r2SCAN+SOC predicts that a neutral Zr vacancy in HfZrAu2Ge4 in P4mm (32-atom cell, from the pure elements) (remark: doubtful: it includes the strain energy of another functional's geometry) has a formation energy of 3.56 eV.
DFT-r2SCAN predicts that V_O[0] (site 2 of 3) in ZrTi2O6 in C2 (36-atom host supercell, chemical potentials taken from the elemental phases) (remark: doubtful: it includes the strain energy of another functional's geometry) has a formation energy of 6.14 eV.
DFT-HSE06 predicts that Ge_Ga[0] in LaZn2GaGe in P4/nmm (40-atom host supercell, chemical potentials taken from the elemental phases) (remark: doubtful: it includes the strain energy of another functional's geometry) has a formation energy of 0.41 eV.
DFT (LDA) predicts that V_Ti[0] in TiNb2Ge2 in P4/mbm (30-atom host supercell, chemical potentials taken from the elemental phases) (remark: doubtful: it includes the strain energy of another functional's geometry) has a formation energy of 3.23 eV.
DFT-r2SCAN predicts that Al_Sc[0] in ScAl2P3 in P-6m2 (24-atom host supercell, chemical potentials taken from the elemental phases) has a formation energy of 3.15 eV.
DFT (LDA) predicts that V_W[0] (site 2 of 2) in W2Mo3AlN6 in P3m1 (48-atom host supercell, chemical potentials taken from the elemental phases) (remark: doubtful: it includes the strain energy of another functional's geometry) has a formation energy of 2.28 eV.
MACE-MPA-0 (machine-learned potential) gives a neutral Zn-on-Sn antisite (4-fold site) in Sr2Rh4ZnSn3 in P-4m2 (30-atom cell, from the pure elements) a formation energy of 0.59 eV.
r2SCAN+rVV10 gives Cr_Zr[0] (site 1 of 4) in Zr7CrN8 in R-3m (48-atom host supercell, chemical potentials taken from the elemental phases) (remark: doubtful: it includes the strain energy of another functional's geometry) a formation energy of 2.99 eV.
PET-OMat-S (machine-learned potential) predicts that V_P[0] (site 3 of 3) in In4Al3P3As4 in P1 (42-atom host supercell, chemical potentials taken from the elemental phases) has a formation energy of 2.35 eV.
DFT-PBEsol gives V_Al[0] (next to 8 Ag and 4 Al) in Ag2Al5 in I4/mmm (Ag-rich environment, 35 atoms per supercell) (remark: doubtful) a formation energy of 0.20 eV.
DFT-PBEsol predicts that Nb_Rh[0] in Nb3Rh in P4/mmm (Nb-rich environment, 32 atoms per supercell) has a formation energy of -0.47 eV.
DFT-r2SCAN gives V_Te[0] (4-fold site) in SrScCuTe3 in P21/m (24-atom host supercell, chemical potentials taken from the elemental phases) a formation energy of 2.88 eV.
DFT-PBEsol gives Ti_Nb[0] in TiNbZn4 in F-43m (24-atom host supercell, chemical potentials taken from the elemental phases) a formation energy of -0.22 eV.
DFT-r2SCAN gives a neutral Ga interstitial in GaAl3As2Sb2 in P-4m2 (32-atom cell, from the pure elements) a formation energy of 2.52 eV.
DFT-r2SCAN gives As_Al[0] (next to 1 As and 3 P) in In4Al4P3As5 in Cm (32-atom host supercell, chemical potentials taken from the elemental phases) a formation energy of 2.74 eV.
DFT-PBEsol predicts that V_Ti[0] (next to 1 Al, 8 Ru and 5 Ti) in Ti5Ru8Al3 in P2/m (32-atom host supercell, chemical potentials taken from the elemental phases) has a formation energy of 5.05 eV.
r2SCAN+SOC predicts that V_Au[0] (next to 2 Mg, 6 Y and 1 Zn) in Mg2Y3Au3Zn in Cm (27-atom host supercell, chemical potentials taken from the elemental phases) (remark: doubtful: it includes the strain energy of another functional's geometry) has a formation energy of 2.68 eV.
SCAN gives V_As[0] in LiBeAs in P63mc (72-atom host supercell, chemical potentials taken from the elemental phases) (remark: doubtful: it includes the strain energy of another functional's geometry) a formation energy of 4.30 eV.
DFT-PBEsol gives V_Ta[0] in TaNb5As3P3 in Imm2 (48-atom host supercell, chemical potentials taken from the elemental phases) a formation energy of 3.76 eV.
r2SCAN+D3(BJ)-ATM predicts that V_Se[0] (site 5 of 9) in Hf5SSe9 in P3m1 (45-atom host supercell, chemical potentials taken from the elemental phases) has a formation energy of 4.11 eV.
SOGGA predicts that v_V[0] in V2Ir3Zn in P4/mmm (24-atom host supercell, chemical potentials taken from the elemental phases) (remark: doubtful: it includes the strain energy of another functional's geometry) has a formation energy of 3.03 eV.
DFT-PBEsol gives Cu_Au[0] (site 1 of 2) in Au3Cu5Sn8 in P-3m1 (48-atom host supercell, chemical potentials taken from the elemental phases) a formation energy of 0.46 eV.
DFT-PBEsol gives V_Pt[0] (site 1 of 2) in Cs2Pt3Te4 in Fmmm (36-atom host supercell, chemical potentials taken from the elemental phases) a formation energy of 1.48 eV.
DFT-HSE06 gives V_P[0] in K2CuP in Cmcm (32-atom host supercell, chemical potentials taken from the elemental phases) (remark: doubtful: it includes the strain energy of another functional's geometry) a formation energy of 3.92 eV.
DFT-HSE06 gives v_Li[0] (site 2 of 3) in Li3VOF5 in P1 (30-atom host supercell, chemical potentials taken from the elemental phases) (remark: doubtful: it includes the strain energy of another functional's geometry) a formation energy of 5.18 eV.
rev-vdW-DF2 predicts that Sn_Ni[0] in Ni3Sn7 in Im-3m (Sn-rich environment, 40 atoms per supercell) (remark: doubtful: it includes the strain energy of another functional's geometry) has a formation energy of 2.51 eV.
DFT-PBEsol gives V_Ga[0] in IrPdCuGa in F-43m (32-atom host supercell, chemical potentials taken from the elemental phases) a formation energy of 3.63 eV.
DFT-r2SCAN gives V_As[0] (site 6 of 7) in Ga4B3As7 in Cm (42-atom host supercell, chemical potentials taken from the elemental phases) (remark: doubtful) a formation energy of 2.43 eV.
DFT-HSE06 predicts that V_Zn[0] (next to 3 Se and 1 Te) in Zn3Se2Te in C222 (24-atom host supercell, chemical potentials taken from the elemental phases) (remark: doubtful: it includes the strain energy of another functional's geometry) has a formation energy of 3.75 eV.
MACE-MPA-0 (machine-learned potential) gives V_O[0] (site 2 of 3) in Ga2O3 in R3m (Ga-rich environment, 35 atoms per supercell) a formation energy of 0.58 eV.
rVV10 predicts that V_Cu[0] in Cu2TeBr6 in R-3 (36-atom host supercell, chemical potentials taken from the elemental phases) has a formation energy of 0.39 eV.
r2SCAN-L gives v_Ta[0] (site 1 of 2) in HfTa4VC4 in P2/m (30-atom host supercell, chemical potentials taken from the elemental phases) (remark: doubtful: it includes the strain energy of another functional's geometry) a formation energy of 5.18 eV.